First-principles data

With HSE06 on r2SCAN geometries, we obtain for a Ga atom (bonded to 4 O; 2.99 Å from the defect) at interstitial H (charge -1; as H on metal; nearest metals Ga at 1.8 Å, In at 1.9 Å, Ga at 2.8 Å, Ga at 3.0 Å and Zn at 3.2 Å) in amorphous multicomponent oxide with In, Ga and Zn cations in a mole ratio of 1:4:1 (remark: such values missed their lab check; a learned potential made the glass; usually not the lowest form at this charge) a C_Q(⁷¹Ga) of 15.6 MHz.
Calculations on a Ga atom (bonded to 5 O; 3.60 Å from the defect) at an O vacancy (charge 0; the missing O was bonded to 1 In, 1 Ga and 1 Zn; nearest metals Zn at 2.1 Å, In at 2.3 Å, Ga at 2.5 Å, Ga at 2.6 Å and Zn at 3.2 Å) in amorphous multicomponent oxide with In, Ga and Zn cations in a mole ratio of 3:2:1 with r²SCAN (remark: such values missed their lab check; a learned potential made the glass) yield a C_Q(⁷¹Ga) of -4.5 MHz and a quadrupolar asymmetry parameter ηQ of 0.87.
Calculations on a Ga atom (bonded to 5 O; 3.43 Å from the defect) at an O vacancy holding one H (charge +1; as H on metal; the missing O was bonded to 3 Ga; nearest metals Ga at 1.7 Å, Ga at 2.1 Å, Ga at 2.2 Å, Ga at 3.4 Å and Ga at 3.6 Å) in a-In-Ga-O (cation ratio In:Ga = 1:5) with HSE06 on r2SCAN geometries (remark: such values missed their lab check; a learned potential made the glass; the structure isn't a minimum in HSE06; the sign means little, as η is near 1) yield a C_Q(⁷¹Ga) of -19.1 MHz.
With LAK on r2SCAN geometries, we obtain for a Ga atom (with a share of the trapped electrons; neighbours O at 1.86, 1.90 and 1.95 Å; nearest metal Ga at 2.46 Å; 1.48 Å from the defect) at an O vacancy with one H 2.1 Å away (charge -1; as H on metal; the missing O was bonded to 3 Ga; the metals nearest to the vacant site are Ga at 1.5 Å, Ga at 1.7 Å, Ga at 2.5 Å, Ga at 3.5 Å and Zn at 3.5 Å) in amorphous Ga-Zn oxide (Ga:Zn = 5:1) (remark: such values missed their lab check; a learned potential made the glass; metals trap two of the electrons; the sign means little, as η is near 1) a C_Q(⁷¹Ga) of 19.5 MHz and a quadrupolar asymmetry parameter ηQ of 0.96.
With LAK on r2SCAN geometries, we obtain for a Ga atom (bonded to 6 O; 3.83 Å from the defect) at an O vacancy (charge 0; the missing O was bonded to 3 Ga; nearest metals Ga at 1.4 Å, Ga at 1.5 Å, Ga at 2.8 Å, Ga at 3.2 Å and Ga at 3.3 Å) in amorphous form of Ga2O3 (remark: such values missed their lab check; a learned potential made the glass) a C_Q(⁷¹Ga) of -21.9 MHz.
With r²SCAN, we obtain for a Ga atom (bonded to 5 O; 2.84 Å from the defect) at interstitial H (charge +1; as a hydroxyl; nearest metals Ga at 2.2 Å, Ga at 2.5 Å, In at 2.7 Å, In at 2.8 Å and Ga at 2.8 Å) in a-In-Ga-O (cation ratio In:Ga = 2:1) (remark: such values missed their lab check; a learned potential made the glass) a C_Q(⁷¹Ga) of -24.3 MHz and a quadrupolar asymmetry parameter ηQ of 0.35.
With LAK on r2SCAN geometries, we obtain for a Ga atom (bonded to 4 O; to 5 O without the defect; 3.59 Å from the defect) at an O vacancy (charge +2; the missing O was bonded to 2 In and 2 Ga; nearest metals Ga at 2.2 Å, Ga at 2.3 Å, In at 2.3 Å, In at 2.4 Å and Ga at 3.6 Å) in a-In-Ga-O (cation ratio In:Ga = 3:1) (remark: such values missed their lab check; a learned potential made the glass) a C_Q(⁷¹Ga) of 23.1 MHz.
Calculations on a Ga atom (bonded to 4 O; 3.84 Å from the defect) at an O vacancy (charge 0; the missing O was bonded to 1 Ga and 3 Zn; nearest metals Zn at 1.5 Å, Ga at 1.7 Å, Zn at 2.2 Å, Zn at 2.2 Å and Zn at 3.3 Å) in a-Ga-Zn-O (cation ratio Ga:Zn = 1:2) with LAK on r2SCAN geometries (remark: such values missed their lab check; a learned potential made the glass) yield a C_Q(⁷¹Ga) of 13.4 MHz.
Calculations on a Ga atom (bonded to 4 O; 2.70 Å from the defect) at interstitial H (charge +1; as a hydroxyl; nearest metals Ga at 2.5 Å, In at 2.6 Å, Ga at 2.7 Å, Ga at 2.8 Å and In at 3.2 Å) in a-In-Ga-O (cation ratio In:Ga = 1:2) with LAK on r2SCAN geometries (remark: such values missed their lab check; a learned potential made the glass) yield a C_Q(⁷¹Ga) of 12.7 MHz.
Calculations on a Ga atom (bonded to 4 O; 2.55 Å from the defect) at an O vacancy (charge +2; the missing O was bonded to 2 Ga and 1 Zn; nearest metals Ga at 1.8 Å, Zn at 2.5 Å, Ga at 2.6 Å, Ga at 2.7 Å and Ga at 3.4 Å) in a-Ga-Zn-O (cation ratio Ga:Zn = 1:1) with HSE06 on r2SCAN geometries (remark: such values missed their lab check; a learned potential made the glass; includes a lasting rearrangement of the glass) yield a C_Q(⁷¹Ga) of 21.5 MHz.
Calculations on a Ga atom (bonded to 4 O; 3.36 Å from the defect) at an O vacancy holding two H (charge +2; as one H on metal and a hydroxyl; the missing O was bonded to 2 Ga and 1 Zn; nearest metals Ga at 1.8 Å, Ga at 1.9 Å, Zn at 2.6 Å, Zn at 3.2 Å and Ga at 3.4 Å) in amorphous multicomponent oxide with In, Ga and Zn cations in a mole ratio of 1:3:6 with r²SCAN (remark: such values missed their lab check; a learned potential made the glass) yield a C_Q(⁷¹Ga) of 10.9 MHz and a quadrupolar asymmetry parameter ηQ of 0.22.
Calculations on a Ga atom (bonded to 5 O; to 6 O without the defect; 3.57 Å from the defect) at interstitial H (charge -1; as H on metal; nearest metals In at 1.8 Å, In at 2.2 Å, In at 2.8 Å, Ga at 3.6 Å and In at 3.6 Å) in amorphous In-Ga-Zn oxide (In:Ga:Zn = 3:1:1) with LAK on r2SCAN geometries (remark: such values missed their lab check; a learned potential made the glass; the structure isn't a minimum in HSE06; usually not the lowest form at this charge; includes a lasting rearrangement of the glass) yield a C_Q(⁷¹Ga) of -19.8 MHz.
Calculations on a Ga atom (bonded to 4 O; 3.59 Å from the defect) at interstitial H (charge -1; as H on metal; nearest metals Ga at 1.6 Å, In at 1.9 Å, Ga at 2.9 Å, In at 3.3 Å and Ga at 3.4 Å) in amorphous In-Ga-Zn oxide (In:Ga:Zn = 2:3:1) with r²SCAN (remark: such values missed their lab check; a learned potential made the glass; usually not the lowest form at this charge; includes a lasting rearrangement of the glass) yield a C_Q(⁷¹Ga) of 17.2 MHz and a quadrupolar asymmetry parameter ηQ of 0.46.
With HSE06 on r2SCAN geometries, we obtain for a Ga atom (bonded to 4 O; 3.24 Å from the defect) at interstitial H (charge +1; as a hydroxyl; nearest metals Ga at 2.5 Å, In at 2.6 Å, In at 2.9 Å, Ga at 3.1 Å and Ga at 3.2 Å) in a-In-Ga-O (cation ratio In:Ga = 1:1) (remark: such values missed their lab check; a learned potential made the glass) a C_Q(⁷¹Ga) of 21.5 MHz.
Calculations on a Ga atom (bonded to 5 O; to 4 O without the defect; 2.76 Å from the defect) at interstitial H (charge -1; as a hydroxyl; nearest metals Zn at 2.3 Å, In at 2.6 Å, Ga at 2.8 Å, In at 2.9 Å and Zn at 3.0 Å) in amorphous In-Ga-Zn oxide (In:Ga:Zn = 5:1:3) with r²SCAN (remark: such values missed their lab check; a learned potential made the glass; it may ionize in a larger cell; metals trap two of the electrons, and in HSE06 such forms are almost never as stable as charge +1) yield a C_Q(⁷¹Ga) of 9.6 MHz and a quadrupolar asymmetry parameter ηQ of 0.10.
Calculations on a Ga atom (bonded to 5 O at 1.88 to 2.01 Å) in amorphous multicomponent oxide with In, Ga and Zn cations in a mole ratio of 1:2:1 (defect-free, quenched sample 5) with r2SCAN with semicore states (remark: such values missed their lab check; a learned potential made the glass) yield a C_Q(⁷¹Ga) of 21.8 MHz.
Calculations on a Ga atom (bonded to 4 O; 3.16 Å from the defect) at an O vacancy holding one H (charge -1; as H on metal; the missing O was bonded to 1 Ga and 3 Zn; nearest metals Ga at 1.6 Å, Zn at 1.8 Å, Zn at 2.1 Å, Zn at 2.7 Å and Ga at 3.2 Å) in a-Ga-Zn-O (cation ratio Ga:Zn = 1:5) with HSE06 on r2SCAN geometries (remark: such values missed their lab check; a learned potential made the glass; metals trap two of the electrons, and in HSE06 such forms are almost never as stable as charge +1) yield a C_Q(⁷¹Ga) of 17.3 MHz.
With LAK on r2SCAN geometries, we obtain for a Ga atom (bonded to 4 O; 3.06 Å from the defect) at interstitial H (charge -1; as H on metal; nearest metals Zn at 1.8 Å, In at 2.0 Å, Zn at 2.0 Å, Ga at 3.1 Å and Zn at 3.6 Å) in amorphous multicomponent oxide with In, Ga and Zn cations in a mole ratio of 1:3:2 (remark: such values missed their lab check; a learned potential made the glass; usually not the lowest form at this charge; includes a lasting rearrangement of the glass; the sign means little, as η is near 1) a C_Q(⁷¹Ga) of 8.2 MHz.
With LAK on r2SCAN geometries, we obtain for a Ga atom (with a share of the trapped electrons; neighbours O at 1.85, 1.90 and 1.90 Å; nearest metal Zn at 2.71 Å; 1.59 Å from the defect) at an O vacancy (charge 0; the missing O was bonded to 1 In, 1 Ga and 1 Zn; nearest metals Ga at 1.6 Å, Zn at 1.6 Å, In at 1.9 Å, Ga at 3.5 Å and Ga at 3.6 Å) in amorphous InGaZnO4 generated with a cooling rate of 3 K/ps (remark: such values missed their lab check; a learned potential made the glass) a C_Q(⁷¹Ga) of -9.7 MHz and a quadrupolar asymmetry parameter ηQ of 0.47.
With r²SCAN, we obtain for a Ga atom (bonded to 4 O; 3.54 Å from the defect) at an O vacancy (charge +2; the missing O was bonded to 2 In and 1 Zn; nearest metals In at 2.2 Å, In at 2.3 Å, Zn at 2.5 Å, Zn at 2.9 Å and Ga at 3.5 Å) in amorphous multicomponent oxide with In, Ga and Zn cations in a mole ratio of 2:1:2 (remark: such values missed their lab check; a learned potential made the glass) a C_Q(⁷¹Ga) of 24.2 MHz and a quadrupolar asymmetry parameter ηQ of 0.47.
With r²SCAN, we obtain for a Ga atom (bonded to 4 O; 3.94 Å from the defect) at interstitial H (charge +1; as a hydroxyl; nearest metals Ga at 2.3 Å, Zn at 2.4 Å, Ga at 2.5 Å, Ga at 2.5 Å and Zn at 2.6 Å) in a-Ga-Zn-O (cation ratio Ga:Zn = 2:1) (remark: such values missed their lab check; a learned potential made the glass) a C_Q(⁷¹Ga) of -21.8 MHz and a quadrupolar asymmetry parameter ηQ of 0.67.
With LAK on r2SCAN geometries, we obtain for a Ga atom (bonded to 4 O; 3.86 Å from the defect) (the lower in coupling of 2 such) at an O vacancy with one H 3.0 Å away (charge -1; as H on metal; the missing O was bonded to 1 In and 2 Zn; the metals nearest to the vacant site are In at 1.5 Å, Zn at 1.7 Å, Zn at 2.6 Å, Ga at 3.1 Å and Zn at 3.1 Å) in amorphous multicomponent oxide with In, Ga and Zn cations in a mole ratio of 1:1:4 (remark: such values missed their lab check; a learned potential made the glass; metals trap two of the electrons, and in HSE06 such forms are almost never as stable as charge +1) a C_Q(⁷¹Ga) of -23.5 MHz.